DFT results

Task: estimate the DFT (r2SCAN) result for a (110) slab of tetragonal GeLaNi2Sb (P4/nmm) (thickness t = 6.4 Å).
Answer: vacuum work function 3.88 eV

Task: estimate the r2SCAN+SOC result for a molybdenum-on-niobium substitution in trigonal NbS (P3m1) (1 out of 18) (remark: doubtful: it includes the strain energy of another functional's geometry).
Answer: substitutional energy 1.47 eV

Q: What does DFT (LDA) give for a neutral lanthanum-site vacancy in tetragonal Ge4La2Mn3Zn (P-4m2) (30-atom simulation cell)?
A: The average DOS within approximately ±0.4 eV of the Fermi level is 0.620 states/eV per atom, the spin polarisation in the vicinity of the Fermi level is -18.74 %, the net spin magnetic moment per cell is 23.99 Bohr magnetons and the largest atomic spin magnetic moment is 3.605 Bohr magnetons.

Task: estimate the DFT (PBEsol) result for a (101)-oriented film of Sb3Ti5 (approx. thickness 7 Å, Zr instead of the outermost Ti).
Answer: average DOS within approximately ±0.2 eV of the Fermi level 1.090 states/eV per atom

Task: estimate the DFT (r2SCAN) result for a (100) slab of orthorhombic Al5AuPtSr (Imm2) (thickness t = 10.3 Å).
Answer: surface energy σ 1.23 J m-2

Task: estimate the LAK result for rhombohedral ordered Cd0.5Hg0.5S (R-3m).
Answer: calculated maximum bandgap in the neighbourhood of the Fermi energy 1.383 eV and calculated ε(lowest unoccupied) − ε(highest occupied) 1.383 eV

Q: What does r2SCAN+SOC give for a (001) slab of orthorhombic MgRhZr (Pnma) (thickness t = 12.2 Å)?
A: The average DOS within approximately ±0.2 eV of the Fermi level is 0.674 states/eV per atom.

Task: estimate the DFT (r2SCAN) result for a neutral nickel-site vacancy (site 2 of 3) in tetragonal As3CuNi4Y2 (P-4m2) (30-atom simulation cell).
Answer: average DOS within approximately ±0.4 eV of the Fermi level 0.515 states/eV per atom

Task: estimate the DFT (PBEsol) result for a (110)-oriented film of AsRhTi (ca. 8 Å thick, in the ordered crystal's own setting, outermost As sites occupied by Sb).
Answer: vacuum work function 4.31 eV

Q: What does hybrid DFT (HSE06) give for the (010) surface of Rh6NiAl5 (Cmmm) (18.8 Å film)?
A: The calculated E_gap is 0.00 eV.

Task: estimate the WC result for orthorhombic Cu2Fe3Ni3 (Cmmm) (remark: doubtful: it includes the strain energy of another functional's geometry).
Answer: enthalpy of formation 0.04 eV atom⁻¹

Task: estimate the HISS result for a (100)-oriented film of Ag2LaZn2 (ca. 8 Å thick, in the ordered crystal's own setting, outermost Ag sites occupied by Cu) (remark: doubtful).
Answer: average DOS within approximately ±0.2 eV of the Fermi level 0.425 states/eV per atom

Task: estimate the rev-vdW-DF2 result for a scandium-on-yttrium substitution (next to 12 Cu, 1 Ga and 3 Y) in monoclinic Cu8GaY3 (Cm) (1 out of 9).
Answer: average DOS within approximately ±0.4 eV of the Fermi level 0.562 states/eV per atom

Task: estimate the DFT (r2SCAN) result for monoclinic AuCu2In4 (C2/m).
Answer: average DOS within approximately ±0.2 eV of the Fermi level 0.356 states/eV per atom

Q: What does DFT (r2SCAN) give for a tungsten-on-tin substitution in orthorhombic O3SnSr (Imma) (1 out of 6)?
A: The net spin magnetic moment per cell is 1.969 Bohr magnetons.

Task: estimate the MS-PBEl result for the (11-20) surface of SrGa2Si2 (P-3m1) (8.4 Å film) (remark: doubtful: the gap is so narrow that the bands may be crossed or inverted).
Answer: calculated E_gap 0.13 eV